When Zn3Ga2Cr12S24 (I-4m2, tetragonal) (at 600 K) is calculated with r2SCAN meta-GGA, the lattice thermal conductivity (a) is 8.1 W/(m K), the lattice thermal conductivity (b) is 8.1 W/(m K) and the lattice thermal conductivity (c) is 6.5 W/(m K).
We ran HSE06 + spin-orbit coupling on BiCu2AlSe4 (I-42m) and found that its undoped Seebeck coefficient (a, 300 K) is 283 μV/K, its undoped Seebeck coefficient (a, 600 K) is 171 μV/K, its undoped Seebeck coefficient (a, 900 K) is 119 μV/K, its undoped Seebeck coefficient (c, 300 K) is -174 μV/K, its undoped Seebeck coefficient (c, 600 K) is -199 μV/K and its undoped Seebeck coefficient (c, 900 K) is -173 μV/K.
When Pa6NpN12 (R-3, rhombohedral) (at 600 K) is calculated with r2SCAN meta-GGA, the frequency below which heat is carried (50%) is 58 cm-1 and the frequency below which heat is carried (90%) is 142 cm-1.
We ran r2SCAN meta-GGA on CrH2 (I4/mmm) and found that its rms displacement at 298 K (Cr, c) is 0.074 Å, its rms displacement at 298 K (Cr, perpendicular to c) is 0.076 Å, its rms displacement at 298 K (H, c) is 0.139 Å and its rms displacement at 298 K (H, perpendicular to c) is 0.138 Å.
When ordered MgTe0.5S0.5 (I-42d, tetragonal) is calculated with r²SCAN+rVV10, the mean on site force constant (Mg) is 95 N/m, the mean on site force constant (Te) is 102 N/m and the mean on site force constant (S) is 118 N/m.
When AgCr3O8 (C2/m, monoclinic) is calculated with r²SCAN+U, the vibrational free energy (50 K) is 74 meV/atom, the vibrational free energy (100 K) is 73 meV/atom, the vibrational free energy (200 K) is 62 meV/atom, the vibrational free energy (298 K) is 45 meV/atom, the vibrational free energy (600 K) is -42 meV/atom and the vibrational free energy (1000 K) is -211 meV/atom.
When Ba3Y2TcO9 (P-3m1, trigonal) is calculated with r2SCAN meta-GGA (remark: has imaginary modes), the most imaginary phonon frequency is -471 cm-1.
We ran r2SCAN meta-GGA on MnTa2Se4 (C2/m) (at 300 K) and found that its median speed (heat carriers along the best direction) is 1.5 km/s and its median lifetime (heat carriers along the best direction) is 8.2 ps.